We ran DD-PBE0 on HSE06 geometries on La on Zr's site in monoclinic ZrO2 in P21/c (charge +1, spin 1, about C1 symmetry, nucleus: Zr with 7 O at 2.05 to 2.21 Å, 2.05 Å from the atom with the most spin) (remark: a lower, rearranged state exists; the isotropic part lacks core polarization) and found that its Zr-91 spin-dipolar hyperfine constant A_dip (A∥ = A_iso + 2A_dip) is -0.34 MHz. We ran r²SCAN on HSE06 geometries on a defect pair of an O vacancy and interstitial H (V_O–Hᵢ) in HfZrO₄ in Pc (polar orthorhombic phase, Hf and Zr in alternate (001) planes, charge -2, spin 1/2, on the O site with 1 Hf and 2 Zr at a mean 2.11 Å, about C1 symmetry, nucleus: Zr with 1 H at 2.10 Å and 6 O at 2.10 to 2.75 Å, 3.17 Å from the atom with the most spin) (remark: hardly checked against measurements for such a metal; the orbital term is left out, and may be large; the isotropic part lacks core polarization; in a test radical the isotropic part was over 25% off the all-electron value) and found that its Zr-91 spin-dipolar hyperfine constant A_dip (A∥ = A_iso + 2A_dip) is -8.64 MHz. We ran r²SCAN on HSE06 geometries on a Si vacancy (V_Si) in zircon (ZrSiO₄) (charge -1, spin 1/2, about C1 symmetry, nucleus: Zr with 8 O at 1.95 to 2.37 Å, 4.3 Å from the atom with the most spin) (remark: the state is in doubt; the isotropic part lacks core polarization; in a test radical the isotropic part was over 25% off the all-electron value) and found that its Zr-91 spin-dipolar hyperfine constant A_dip (A∥ = A_iso + 2A_dip) is -0.69 MHz.